Computed values

RhF$_6$ + BCl$_3$ → RhClF$_5$ + BCl$_2$F ligand-exchange transition state in the gas phase, 2S+1 = 4 / ωB97X-D3(BJ) / Rh-F distance (breaking bond): 2.95 Å / Mayer bond order of the breaking Rh–F bond: 0.05 / B-Cl distance (breaking bond): 1.94 Å / Mayer bond order of the breaking B–Cl bond: 0.80 / Rh···Cl separation in the nascent bond: 3.25 Å / Mayer bond index for the forming Rh-Cl bond: 0.12